Calculated properties

r2SCAN+rVV10 shifted to the HSE06 gap predicts that Mg2GeSe4 [No. 121] has a n(E ⊥ c) at 589 nm of 2.47 and a refractive index at 589 nm for light polarized along c of 2.38.
r2SCAN shifted to the HSE06 gap predicts that ordered Hf0.875Zr0.125O2 [No. 1] has a refractive index n for 589 nm light polarised normal to (001) of 2.11, a real part of the refractive index at 589 nm with the electric field 43° off the a axis of 2.12 and a refractive index at 589 nm for light polarized at 44° to b of 2.17.
r2SCAN shifted to the HSE06 gap predicts that Ag9Ge2O8(NO3) [P1] has a n (λ = 589 nm, E at 30° to c) of 2.32, a refractive index at 589 nm for light polarized at 32° to b of 2.39 and a real part of the refractive index at 589 nm with the electric field 32° off the a axis of 2.51.
r2SCAN+rVV10 shifted to the HSE06 gap predicts that Cu2PdF8 [C2/m] has a real part of the refractive index for E ∥ b at 589 nm of 2.03, a n (λ = 589 nm, E at 49° to c) of 2.19 and a real part of the refractive index at 589 nm with the electric field 36° off the a axis of 2.30.
r2SCAN+rVV10 shifted to the HSE06 gap predicts that TlAgTcCl6 [No. 163] has a n(E ⊥ c) at 589 nm of 2.34 and a refractive index at 589 nm for light polarized along c of 2.24.
r2SCAN shifted to the HSE06 gap predicts that Sr7CaPd2O12 [No. 155] has a n(E ⊥ c) at 589 nm of 2.17 and a refractive index at 589 nm for light polarized along c of 2.22.
r2SCAN+rVV10 shifted to the HSE06 gap gives Rb2Pb2Te2Se [No. 12] a n (λ = 589 nm, E at 15° to c) of 2.77, a real part of the refractive index for E ∥ b at 589 nm of 3.56 and a real part of the refractive index at 589 nm with the electric field 45° off the a axis of 3.72.
r2SCAN+rVV10 shifted to the HSE06 gap predicts that C3H18ClLaNO13P3 [No. 9] has a real part of the refractive index at 589 nm with the electric field 31° off the a axis of 1.61, a real part of the refractive index for E ∥ b at 589 nm of 1.61 and a n (λ = 589 nm, E at 56° to c) of 1.63.
r2SCAN+rVV10 shifted to the HSE06 gap gives SrY2Te4 [No. 63] a na(589 nm) of 3.15, a real part of the refractive index for E ∥ b at 589 nm of 3.08 and a refractive index at 589 nm for light polarized along c of 3.10.
r2SCAN shifted to the HSE06 gap predicts that Gd2GeO5 [No. 14] has a n (λ = 589 nm, E at 28° to c) of 1.93, a real part of the refractive index at 589 nm with the electric field 43° off the a axis of 1.95 and a real part of the refractive index for E ∥ b at 589 nm of 1.96. When it is measured, the refractive index is 1.941.
r2SCAN shifted to the HSE06 gap predicts that Sc2InPuO8 [Cmmm] has a na(589 nm) of 2.48, a real part of the refractive index for E ∥ b at 589 nm of 2.34 and a refractive index at 589 nm for light polarized along c of 2.53.
r2SCAN shifted to the HSE06 gap predicts that Sb2P5O16 [No. 7] has a n (λ = 589 nm, E at 47° to c) of 1.68, a real part of the refractive index at 589 nm with the electric field 26° off the a axis of 1.80 and a real part of the refractive index for E ∥ b at 589 nm of 2.04.
r2SCAN shifted to the HSE06 gap gives MgAlO(AsO4) [No. 15] a refractive index at 589 nm nearly normal to the bc plane of 1.69, a n (λ = 589 nm, E at 5° to c) of 1.74 and a real part of the refractive index for E ∥ b at 589 nm of 1.75.
r2SCAN shifted to the HSE06 gap gives Na2PbZnF8 [Cmmm] a na(589 nm) of 1.49, a real part of the refractive index for E ∥ b at 589 nm of 1.45 and a refractive index at 589 nm for light polarized along c of 1.52.
r2SCAN+rVV10 shifted to the HSE06 gap gives Rb2DyBiSe4 [No. 10] a refractive index approximately perpendicular to (001) at a wavelength of 589 nm of 2.63, a real part of the refractive index at 589 nm with the electric field 5° off the a axis of 2.96 and a real part of the refractive index for E ∥ b at 589 nm of 2.97.
r2SCAN+U+rVV10 shifted to the HSE06 gap gives FrTiI3 [C2/m] a real part of the refractive index at 589 nm with the electric field 15° off the a axis of 2.07, a refractive index at 589 nm for light polarized at 14° to b of 2.08 and a n (λ = 589 nm, E at 6° to c) of 2.22.
r2SCAN+rVV10 shifted to the HSE06 gap gives CaGeBr4 [No. 5] a refractive index at 589 nm nearly normal to the bc plane of 2.10, a real part of the refractive index for E ∥ b at 589 nm of 2.16 and a n (λ = 589 nm, E at 7° to c) of 2.19.
r2SCAN shifted to the HSE06 gap gives CsVO2(SeO3) [No. 4] a n (λ = 589 nm, E at 29° to c) of 1.85, a real part of the refractive index for E ∥ b at 589 nm of 1.88 and a real part of the refractive index at 589 nm with the electric field 31° off the a axis of 1.90.
r2SCAN+rVV10 shifted to the HSE06 gap gives C7H5CdN3S2 [No. 14] a refractive index n for 589 nm light polarised normal to (001) of 1.72, a real part of the refractive index for E ∥ b at 589 nm of 1.82 and a na(589 nm) of 2.15.
r2SCAN+U+rVV10 shifted to the HSE06 gap gives bobjonesite (VO(SO4)·3H2O) an index of refraction for 589 nm light polarized perpendicular to the bc-plane of 1.59, a real part of the refractive index for E ∥ b at 589 nm of 1.63 and a refractive index at 589 nm for light polarized along c of 1.69.
r2SCAN shifted to the HSE06 gap with spin–orbit coupling gives KBiHgBr6 [No. 149] a n(E ⊥ c) at 589 nm of 2.19 and a refractive index at 589 nm for light polarized along c of 2.14.
r2SCAN+rVV10 shifted to the HSE06 gap predicts that YbBr2 [No. 58] has a na(589 nm) of 1.88, a real part of the refractive index for E ∥ b at 589 nm of 1.90 and a refractive index at 589 nm for light polarized along c of 1.96.
r2SCAN+rVV10 shifted to the HSE06 gap gives Ca2PbGeCl8 [No. 10] a real part of the refractive index at 589 nm with the electric field 44° off the a axis of 1.93, a n (λ = 589 nm, E at 44° to c) of 1.96 and a real part of the refractive index for E ∥ b at 589 nm of 1.98.
r2SCAN+U shifted to the HSE06 gap gives HgNiF2 [No. 43] a na(589 nm) of 2.42, a real part of the refractive index for E ∥ b at 589 nm of 2.48 and a refractive index at 589 nm for light polarized along c of 2.50.
r2SCAN shifted to the HSE06 gap gives Ba2Cu(PO4)2 [No. 12] a n (λ = 589 nm, E at 11° to c) of 1.61, a real part of the refractive index at 589 nm with the electric field 27° off the a axis of 1.66 and a real part of the refractive index for E ∥ b at 589 nm of 1.69.
r2SCAN shifted to the HSE06 gap predicts that Na2YTiS4 [No. 10] has a n (λ = 589 nm, E at 36° to c) of 2.24, a real part of the refractive index at 589 nm with the electric field 17° off the a axis of 3.11 and a real part of the refractive index for E ∥ b at 589 nm of 3.30.
r2SCAN+U shifted to the HSE06 gap gives Li2FeW2O8 [No. 2] a real part of the refractive index at 589 nm with the electric field 48° off the a axis of 2.21, a n (λ = 589 nm, E at 41° to c) of 2.25 and a refractive index at 589 nm for light polarized at 21° to b of 2.33.
r2SCAN+rVV10 shifted to the HSE06 gap gives C3H3O3F4 [No. 15] a refractive index at 589 nm nearly normal to the bc plane of 1.47, a n (λ = 589 nm, E at 8° to c) of 1.48 and a real part of the refractive index for E ∥ b at 589 nm of 1.49.
r2SCAN+rVV10 shifted to the HSE06 gap predicts that C16H17ClN2O3 [No. 2] has a refractive index at 589 nm for light polarized at 31° to b of 1.58, a real part of the refractive index at 589 nm with the electric field 41° off the a axis of 1.94 and a n (λ = 589 nm, E at 39° to c) of 2.03.
r2SCAN shifted to the HSE06 gap gives Ti2Ni2GaBi [I-42d] a n(E ⊥ c) at 589 nm of 4.73 and a refractive index at 589 nm for light polarized along c of 4.03.
r2SCAN shifted to the HSE06 gap predicts that Ca2PaN3 [No. 71] has a na(589 nm) of 2.81, a real part of the refractive index for E ∥ b at 589 nm of 2.74 and a refractive index at 589 nm for light polarized along c of 2.54.
r2SCAN shifted to the HSE06 gap predicts that Na2CeF6 [No. 150] has a n(E ⊥ c) at 589 nm of 1.65 and a refractive index at 589 nm for light polarized along c of 1.64.